Q: What does PBEsol on HSE06 geometries give for Li on Ga's site next to Ti on Ga's site in β-Ga2O3 in C2/m (charge 0, spin 1/2, on the Ga site with 4 O at a mean 1.84 Å and the Ga site with 6 O at a mean 2.00 Å, about C1 symmetry, nucleus: Ga with 4 O at 1.83 to 1.86 Å, 3.31 Å from the atom with the most spin) (remark: the isotropic part lacks core polarization)?
A: The ⁶⁹Ga isotropic hyperfine coupling is -20.9 MHz and the ⁶⁹Ga anisotropic hyperfine parameter b (A∥ = a + 2b) is 0.67 MHz.

Task: estimate the PBEsol on HSE06 geometries result for the complex formed by a beryllium atom occupying a gallium lattice site and a zinc atom occupying a gallium lattice site in alpha-GaN (charge -1, spin 1/2, about C1 symmetry, nucleus: Ga with 4 N at 1.94 to 1.97 Å, 3.45 Å from the atom with the most spin) (remark: the isotropic part lacks core polarization).
Answer: ⁶⁹Ga isotropic hyperfine coupling -19.4 MHz and ⁶⁹Ga anisotropic hyperfine parameter b (A∥ = a + 2b) 0.56 MHz